Task: estimate the r²SCAN result for aluminum on the zinc site with added hydrogen near the interface of a-Al₂O₃ on a-InGaZn₄O₇ (in the amorphous InGaZn₄O₇, 0.1 Å away from interface 1) (remark: one site in one model; the passivant doesn't stay bonded at the defect; not checked against measurements).
Answer: binding energy (positive if bound) relative to a free H atom (charge +1 before and after) 0.10 eV

Task: estimate the HSE result for aluminum on the indium site with added hydrogen near the interface of a-Al₂O₃ on a-In₃GaZn₂O₈ (in the amorphous In₃GaZn₂O₈, 6.6 Å away from interface 1) (remark: one site in one model; includes a wider rearrangement of the stack; not checked against measurements).
Answer: binding energy (positive if bound) relative to a free H atom (Fermi level at the VBM of amorphous In3GaZn2O8) 6.89 eV